{"compound": "trigonal Mn1 Re3 V2", "space_group": "No. 164", "method": "r2SCAN", "largest atom-resolved magnetic moment [μB]": 2.90, "saturation magnetic polarisation Js [T]": 0.00, "magnitude of the spin polarization at the Fermi level [%]": 0.0, "ferromagnetic stabilization energy relative to the lowest competing magnetic order [meV per magnetic atom]": -19.8}
{"compound": "monoclinic Cr7 Li17 O24", "space_group": "No. 5", "method": "r2SCAN", "remark": "the magnetic order is undecided", "largest atom-resolved magnetic moment [μB]": 1.64, "saturation magnetic polarisation Js [T]": 0.32}
{"compound": "Ta2VO6", "space_group": "P42/mnm", "method": "r2SCAN+U", "largest atom-resolved magnetic moment [μB]": 2.15, "saturation magnetic polarisation Js [T]": 0.00}
{"compound": "monoclinic F10 Mn3 Ni2", "space_group": "No. 12", "method": "r2SCAN+U", "largest atom-resolved magnetic moment [μB]": 4.26, "saturation magnetic polarisation Js [T]": 0.69, "ferromagnetic stabilization energy relative to the lowest competing magnetic order [meV per magnetic atom]": -22}